DFT results

Calculations on the reaction O-H* + RuCp2 → O-Ru(C5H5)* + CpH (first ligand exchange) on alpha-cristobalite SiO$_2$ (101) surface, single silanol coverage 4.9 /nm² (1.63 nm² cell) with HSE06-D3(BJ)//r2SCAN+rVV10 (remark: r2SCAN+rVV10 missed its lab check on barriers) yield an activation barrier (from the adsorbed state) of 2.07 eV, a transition-state energy (relative to the separated reactants) of 1.18 eV, a reverse barrier (from the adsorbed products) of 0.60 eV and an overall barrier (largest rise from any state to a later one, desorption included) of 3.11 eV.
Calculations on the reaction SiHCl3 → SiHCl2* + Cl* on bare Si(100), with buckled dimers (p(2×2)) (1.18 nm² cell) with rev-vdW-DF2//r2SCAN+rVV10 (remark: r2SCAN+rVV10 missed its lab check on barriers; a lower path may exist) yield an activation barrier (from the adsorbed state) of 0.20 eV and a transition-state energy (relative to the separated reactants) of -0.24 eV.